Computed values

compound & space group & functional & result & experimental value \\
\hline
NiAs-type IrSb & - & r²SCAN & calculated density 13.34 g/cm3; energy above the convex hull of competing phases 95 meV per atom; cohesive energy 5.07 eV/atom; DOS at the Fermi level 0.45 per eV per atom & - \\
CaTi$_{4}$O$_{9}$ & P4/n, #85 & r²SCAN & cell volume per atom 12.2 Å³/atom & - \\
A15 Zr$_{3}$Sn & - & r²SCAN & width of the photon-energy range with indefinite permittivity 0.00 eV; C* 8; lightness L* 79; a* (CIE 1976 L*a*b*) 3; b* value 7; smallest principal value of ħω_p 3.66 eV & - \\
AgZn$_{2}$F$_{5}$ & Cmcm, #63 & r²SCAN & calculated density 5.38 g/cm3; energy above the convex hull of competing phases 34 meV per atom; cohesive energy 3.48 eV/atom & - \\
wurtzite beryllia & - & Boltzmann equation in the hybrid HSE06 & relative weight of the Wigner coherence term in κ$_{lat}$ at 300 K (BTE with the HSE06 hybrid functional) 0.00 %; lattice thermal conductivity anisotropy ratio κ$_{max}$/κ$_{min}$ at 300 K (BTE, HSE06) 1.01; lattice contribution to the thermal conductivity at 300 K, minimized over direction (Boltzmann equation, HSE06 hybrid functional) 386.10 W/m-K; mean relative phonon linewidth at 300 K (BTE, HSE06) 0.20 %; HSE06 lattice thermal conductivity κ$_{lat}$ at 300 K, averaged over x, y and z 388.9 W/m-K & thermal conductivity 240 W/(m K) (substrate ceramic) \\
Mg$_{4}$AuHg & Pmc2$_{1}$, #26 & r²SCAN & resistivity ρ at 300 K 9.6 μΩ-cm & - \\
Zr$_{2}$MoPd & Fm-3m, #225 & r²SCAN & E$_{f}$ -0.35 eV/atom & - \\
Ni3Au4 & I4/mmm & r²SCAN & transport spin polarization (negative if minority spins dominate) 29 %; minimum plasma frequency over all directions 4.91 eV; maximum plasma frequency over all directions 5.00 eV; ρ$_{0λ}$ 10.9 10⁻¹⁶ Ω m²; ρλ along the best axis 10.7 10⁻¹⁶ Ω m²; (ρλ)_max (worst axis) 11.4 10⁻¹⁶ Ω m² & - \\